Computed values

reaction Ru(acac)2(CO)<sub>2</sub>* → Ru(CH<sub>3</sub>C(O)CHC(CH<sub>2</sub>)O)(acac)(CO)<sub>2</sub>* + H* on Ru(10-15) precovered with 5.9 O per nm², 1.69 nm² cell, acac: acetylacetonate
functional: rev-vdW-DF2
remark: the layer rearranges into a higher form than its reference, and a lower one may exist; the search may have missed a lower arrangement of the layer
C-H distance in the transition state (breaking bond): 1.58 Å
magnitude of the transition state's imaginary frequency (rigid slab): 1006 cm-1
net Bader charge on the adsorbate in the transition state: -1.15 e
zero-point correction to the forward barrier: -0.22 eV